{"formula": "intermetallic SrLa₂Pt₂", "sg": "P4/mbm", "xc": "r2SCAN", "colour CIELAB (L*)": 73, "colour CIELAB (a*)": 5, "colour CIELAB (b*)": 8, "colour CIELAB (C*)": 9}
{"formula": "intermetallic SrPdBi", "sg": "P6₃/mmc", "xc": "r2SCAN+rVV10", "colour CIELAB (L*)": 71, "colour CIELAB (a*)": -1, "colour CIELAB (b*)": -4, "colour CIELAB (C*)": 4}
{"formula": "PbBi₂O₆ (lead bismuth oxide)", "sg": "P4₂/mnm", "xc": "r2SCAN", "colour CIELAB (L*)": 46, "colour CIELAB (a*)": -2, "colour CIELAB (b*)": -6, "colour CIELAB (C*)": 6}
{"formula": "intermetallic Ca₂LaRh₉", "sg": "R3̄m", "xc": "r2SCAN", "colour CIELAB (L*)": 86, "colour CIELAB (a*)": -1, "colour CIELAB (b*)": 3, "colour CIELAB (C*)": 3}